* URh2Ge2 (I4/mmm), +0.8% uniaxial strain along [100]: HSE12s calculated Eg 0.0 eV [expt.: unstrained URh2Ge2 (phase not stated): band gap = 0 eV (a metal, no gap)]
* Mn₃Ti₂Sc (P4/mmm): SevenNet-l3i5 (machine-learned potential) Voigt–Reuss–Hill shear modulus 16.80 GPa, polycrystalline Young's modulus (Hill) 48.23 GPa, C11 214.5 GPa, C12 105.5 GPa, C13 91.43 GPa, C33 144.9 GPa
* NbFeBiSrO₆ (R3): PBEsol+U maximum local spin moment 3.789 μB
* LiP₃O₈ (C2/m): TPSS electron effective mass m* 0.81 mₑ
* ScPTe (P4/nmm), keeping the ScAsTe lattice: DFT-r2SCAN calculated Eg 0.0 eV
* LiAg₉ (Pmmm): PET-MAD-S 1.6 (machine-learned potential) (remark: without LO-TO splitting) highest phonon wavenumber at q = 0 (without LO–TO splitting) 303 cm-1
* gamma-SeO2 (Pmc21), -3% biaxial strain in the (001) plane, other dimensions held: DFT-r2SCAN calculated Eg 4.1 eV
* Mn₂GeSe₄ (I-42m): HSE12s calculated Eg 2.1 eV
* W₃VS₄Se₄ (Imm2): r2SCAN+D3(BJ) average DOS within approximately ±0.4 eV of the Fermi level 0.274 states/eV per atom
* In₃BSb₄ (Amm2): DFT-PBEsol average DOS within approximately ±0.2 eV of the Fermi level 0.112 states/eV per atom
* SnCd₂Cu₄SiS₂Se₆ (Cm), ε_[001] = +2%, uniaxial: r2SCAN0 calculated min. direct gap 2.066 eV
* YAgTe2 (C2/m): DFT-PBEsol polycrystalline shear wave velocity 1.645 km s⁻¹, θD from elastic constants 177.9 K